Calculations on Sr3CoPtO6 (space group Cc) with PBE+U yield a ΔE_f of -2.33 eV per atom. With PBE, we obtain for MoCr2Tl12 (space group Cm) a maximum site-projected spin moment of 3.300 μB. Calculations on platinum dioxide (space group Fm-3m) with SevenNet-l3i5 (machine-learned potential) yield an average volume per atom of 9.5 Å^3/atom. With LDA, we obtain for BiScAl2O6 (space group I-42m) (under an applied pressure of 8 GPa) a harmonic mean of the directional hole effective masses of 0.871 m₀. Calculations on InGa2AlO6 (space group Cm) (-1.5% biaxial strain in the (010) plane) with PBEsol yield an average volume per atom of 10.9 Å^3/atom. With PET-OMat-S (machine-learned potential), we obtain for Cu2Ru2AsSb (space group P4mm) (remark: without LO-TO splitting) a highest optical phonon frequency at Γ of 242 1/cm. Calculations on lithium hexafluorostannate (space group P-31m) (uniaxial strain ∥ [11-20]: -0.5%) with PBE (remark: without LO-TO splitting) yield a highest optical phonon frequency at Γ of 532 1/cm. With PET-OMAD-S (machine-learned potential), we obtain for SnZnSe2 (space group I4/mcm) (remark: doubtful) a Hill shear modulus of 8.41 GPa, a Young's modulus (Voigt–Reuss–Hill average) of 24.17 GPa, a Γ-point frequency of the computational cell's topmost phonon branch of 119.0 1/cm and a polycrystalline Poisson's ratio ν (Hill average) of 0.437.